crystal  space group  case  method  remark  result
reaction SiOH* → OH* + Si* on Si-terminated tetragonal MoSi2(112)  -  -  harmonic transition-state theory on RPBE//rev-vdW-DF2  -  log10 of the site-normalized backward rate constant in s⁻¹ at unit coverages, 300 °C 1.4
sapphire (alumina)  -  substitutional palladium impurity at the aluminum site (PdAl), lowest-energy configuration for each charge state  DD-r2SCAN  the supercell may bias an open shell's anisotropy; not checked against measurements  lowest principal value of the elastic dipole tensor for q = -1, E_F = E_VBM (positive = expansive) 11.5 eV; intermediate principal value of the force dipole tensor (elastic dipole, positive for dilation of the crystal) in the -1 charge state, E_F at the valence band top 22.2 eV; P_max(q = -1, E_F = E_VBM), largest eigenvalue of the elastic dipole tensor (positive = expansion) 22.2 eV
polar orthorhombic (Pca21) HfO2  -  clamped to the polar phase's (001) plane at +2% biaxial strain, in its own lowest orientation  r2SCAN+rVV10  -  effective coordination number of Hf 6.7; average bond length of Hf 2.140 Å; effective coordination number of O 3.4; average bond length of O 2.140 Å
the aqueous equilibrium [MoO2(C2O4)(OH)(H2O)]⁻ ⇌ [MoO3(C2O4)]²⁻ + H2O + H⁺  -  ligand, in any protonation state: oxalate  DLPNO-CCSD(T)/CBS//B3LYP-D4 plus ωB97M-V/SMD solvation with no outer waters and a literature proton hydration energy  the same calculation in ωB97M-V/SMD missed its lab check; the method's mean absolute error on like measurements is 4.4 log units  pKa value at 25 °C 4.4
(101)-oriented α-cristobalite SiO2 with a single-silanol surface concentration of 4.9 × 10¹⁴ cm⁻²  -  N atom (in C4H11N2, which has no bond to the surface; bonded to H and 2 C; donating an H bond to O; N-C 1.32 to 1.46 Å) of reacted N,N'-dimethylacetamidine (turned into C4H11N2 (with H from the slab, with no bond to the surface)), adsorption density 0.61 nm⁻²  r2SCAN ΔSCF on r2SCAN+rVV10 geometries  its lab check passed, but had no case like this; other products may be lower  nitrogen 1s ionisation energy referred to the adsorbate-free surface's vacuum level after calibration against a single measured line 405.80 eV
tetragonal barium titanate  P4mm, no. 99  substitutional arsenic impurity at the barium site (AsBa)  DFT-HSE06  the perfect host is probably unstable at 0 K; the carriers may be the host's own; a charge may not be stable; a further charge may be stable  most positive stable charge state 3 e
the reaction MoO(OH)I2* → MoOI2* + OH* on Mo(111)  -  -  harmonic transition-state theory on rev-vdW-DF2  this method missed its lab check on barriers; the barrier may be far too high, as the path may not begin at the reactant's lowest pose; only an estimate, as no saddle converged  log10 of the forward rate constant in s⁻¹ at 200 °C 2.5; log10 of the forward rate constant in s⁻¹ at 300 °C 4.3; log10 of the forward rate constant in s⁻¹ at 400 °C 5.6
the gas-phase ion-pair formation e⁻ + Ir(SiH3)(CO)3 → Ir(SiH3)(CO)2⁻ + CO⁺ + e⁻  -  -  CCSD(T)//ωB97X-D3(BJ)  not checked against measurements  thermochemical reaction threshold ΔE(0 K) 13.79 eV
the gas-phase silylation SiH3Cl + SiH4 → Si2H6 + HCl  -  -  ωB97M-V//ωB97X-D3(BJ)  not checked against measurements  molar reaction enthalpy Δ_rH at T = 298 K 92.8 kJ/mol; reaction Gibbs energy Δ_rG at 100 °C and 1 bar 91.0 kJ/mol; reaction Gibbs energy Δ_rG at 200 °C and 1 bar 90.2 kJ/mol; reaction Gibbs energy Δ_rG at 300 °C and 1 bar 89.1 kJ/mol; reaction Gibbs energy Δ_rG at 400 °C and 1 bar 87.9 kJ/mol
Ta(CH3C(CH2)(CH3)N)(N(CH3)2)3 adsorbed on Si-terminated TaSi2(10-12)  -  -  RPBE//rev-vdW-DF2  the same calculation in rev-vdW-DF2 missed its lab check  formation energy relative to Ta(s), CH4(g), NH3(g) and H2(g) 10.47 eV
gaseous SiMe  -  name: methylsilicon  binary-encounter-Bethe (BEB) theory on Hartree-Fock orbitals with an ωB97M-V threshold  not checked against measurements  maximum of the total ionization cross section σ_ion(E) for electron collisions 7.42 Å²; position of the maximum in the electron ionisation cross-section 56 eV
amorphous InGaZnO4 (cooled at 270 K/ps)  -  Zn atom (bonded to 5 O at 1.92 to 2.13 Å), defect-free, quenched sample 3  HSE06 on r2SCAN geometries  such values missed their lab check; a learned potential made the glass  ⁶⁷Zn quadrupole coupling constant (C_Q) -25.1 MHz
β-Si3N4(0001) with 6.0 NH2 and 6.0 NH per nm²  -  band of the scissor of NH2 bonded to two Si (one mode per cell) at the reacting site before the step N-MoF5* + NH3 → N-MoF4(NH2)* + HF (earlier: MoF6 binds at N-H and loses F as HF; one surface proton had also moved), 1.5 nm² cell  DFT-PBEsol  not checked against measurements; rough, from few k-points  infrared intensity per cell, sum of the two in-plane polarizations 110 km/mol
N dopant at the O site of amorphous Ga-Zn-O with cation ratio Ga:Zn = 5:1  -  at the position of a host O atom formerly bound to Ga (1.84 Å), Ga (1.92 Å) and Ga (1.96 Å)  DFT-HSE06  a learned potential made the glass; not checked against measurements, and a related check on crystals missed; one site in one model  E(+/-) - E_VBM 2.03 eV
a free-standing (110) film of 3 cation layers cut from rutile (P42/mnm) SnO2  -  bare  r2SCAN+rVV10  not checked against measurements  effective co-ordination number of cation layer 1, counting inwards from each face and averaging the two 5.4; effective co-ordination number of cation layer 2, counting inwards from each face and averaging the two 6.0
gaseous Ru(CO)(PH3)  -  name: carbonyl(phosphine)ruthenium  PBE0-D3(BJ)//ωB97X-D3(BJ)  not checked against measurements; a ground state's spin is unsure  ionization energy without geometry relaxation 7.00 eV; adiabatic ionization potential 6.59 eV; vertical EA 0.78 eV; adiabatic electron affinity 0.91 eV